Au3Sb2 (gold antimonide) (Ibam), (010) surface plane, slab thickness = 5.7 Å
functional: DFT-PBEsol
calculated energy gap: 0.00 eV

intermetallic CoFe (Pm-3m)
functional: DFT (LDA)
orbital magnetic moment μL of the most magnetic species: 0.060 μ_B

VLiSi2O6 (C2/c)
functional: HISS
largest local spin magnetic moment μ_spin: 1.656 μ_B

CaMgY2 (P4mm), W substituting for Ca, 1 in 8
functional: DFT-PBEsol
electronic DOS in a window of about ±0.4 eV centered on the Fermi energy: 1.200 states/eV per atom

Sr2FeNbO6 (Fm-3m), Ni substituting for Fe, 1 in 4
functional: DFT (r2SCAN)
remark: not the ground state
total magnetic moment per cell: 16 μ_B
largest local spin magnetic moment μ_spin: 3.963 μ_B

Sr2Cu4AsSb3 (P-4m2), neutral Sb-on-Cu antisite (site 2 of 3), 30-atom cell, from the pure elements
functional: hybrid DFT (HSE06)
remark: doubtful: it includes the strain energy of another functional's geometry
formation energy E_f: 2.02 eV

ordered Sn0.875Ge0.125O (P4mm), substitutional Pb on the Sn site (site 3 of 5), 1 of 14 replaced
functional: r2SCAN+rVV10
a-axis lattice constant: 5.345 Å
cell length c: 9.503 Å
average distance from the impurity site to the 4 nearest atoms: 2.357 Å
volume change per atom: 1.281 %

ordered Hf0.5Zr1.5N(010) (Amm2), slab thickness = 7.6 Å
functional: HSEsol
electronic DOS in a window of about ±0.2 eV centered on the Fermi energy: 0.425 states/eV per atom

intermetallic SrAu3Sn3(010) (Pmmn), slab thickness = 11.2 Å
functional: SOGGA
remark: doubtful: it includes the strain energy of another functional's geometry
surface formation energy: 0.89 J/m2

hexagonal Gd2O2S(11-20) (P-3m1), slab thickness = 3.8 Å
functional: DFT (r2SCAN)
largest local spin magnetic moment μ_spin: 6.870 μ_B

intermetallic Au3Ag(100) (I4/mmm), slab thickness = 4.1 Å
functional: mBEEF
electronic DOS in a window of about ±0.2 eV centered on the Fermi energy: 0.289 states/eV per atom

intermetallic Ca2ZnGa6(110) (C2/m), slab thickness = 20.1 Å
functional: hybrid DFT (HSE06)
electron work function: 3.25 eV

ordered PbS0.625Se0.375 (P-1), neutral S vacancy (site 2 of 3), 32-site supercell
functional: DFT (r2SCAN)
calculated HOMO-LUMO energy gap ΔEHL: 0.192 eV

intermetallic Nb2Pt9Au (P4/mmm), neutral Nb vacancy, 24-site supercell
functional: TM
electronic DOS in a window of about ±0.4 eV centered on the Fermi energy: 0.766 states/eV per atom

intermetallic Sc4Zr5 (I4/mmm), substitutional Mo on the Zr site (next to 4 Sc and 8 Zr), 1 of 15 replaced
functional: DFT (r2SCAN)
electronic DOS in a window of about ±0.4 eV centered on the Fermi energy: 1.367 states/eV per atom

ordered YP0.8Sb0.2 (R-3m)
functional: rev-vdW-DF2
electronic DOS in a window of about ±0.2 eV centered on the Fermi energy: 0.160 states/eV per atom